Simulation summary

According to DFT (r2SCAN), PmUSn3 [No. 12] has a volume per atom of 28.0 Å³ per atom.

At the DFT (r2SCAN) level, PdTiF6 [No. 225] shows a volume per atom of 16.3 Å³ per atom.

According to DFT (r2SCAN), In2Ga3N5 [No. 4] has a volume per atom of 12.9 Å³ per atom.

At the DFT (r2SCAN) level, Fe24BP11 [No. 189] shows a volume per atom of 10.8 Å³ per atom.

At the DFT (r2SCAN) level, MoGa2B [No. 164] shows a volume per atom of 14.1 Å³ per atom.

At the r²SCAN+rVV10 level, HfRu2Te6 [Pnnm] shows a volume per atom of 25.1 Å³ per atom.

According to DFT (r2SCAN), LuVRu4Sn2 [No. 123] has a volume per atom of 15.9 Å³ per atom.

At the r²SCAN+rVV10 level, HfC2O5 [No. 1] shows a volume per atom of 12.4 Å³ per atom.

According to DFT (r2SCAN), L21 Fe2HfSi has a volume per atom of 12.5 Å³ per atom.

At the r²SCAN+rVV10 level, TiSn2SiS6 [No. 2] (no spin) shows a volume per atom of 23.1 Å³ per atom.

At the r²SCAN+U+rVV10 level, GeW2O7 [No. 4] shows a volume per atom of 11.0 Å³ per atom.

At the r²SCAN+U+rVV10 level, Co2ClF3 [No. 10] shows a volume per atom of 13.3 Å³ per atom.

At the r²SCAN+U level, ZrTiVO6 [No. 14] shows a volume per atom of 10.4 Å³ per atom.

According to r²SCAN+U, Co2VO4 [No. 8] has a volume per atom of 10.6 Å³ per atom.

According to DFT (r2SCAN), Si3O6I [No. 166] has a volume per atom of 17.4 Å³ per atom.

According to r²SCAN+rVV10, NbSn2Bi [No. 5] has a volume per atom of 26.6 Å³ per atom.